DFT results

Formula; Method; Remark; Result
Fd-3m TiW(100) [bcc (100)]/P-4m2 HgCdTe2(001) [zincblende (100)]; r²SCAN+rVV10; this method failed a lab check: work of separation; work of separation 2.44 J/m²
P21/c Ag2SiS3(001) on Pa-3 RuTe2(100); r²SCAN+rVV10; -; "work of separation 0.75 J/m²; shortest interatomic distance across the interface 2.82 Å; interface dipole (ID) 0.18 eV"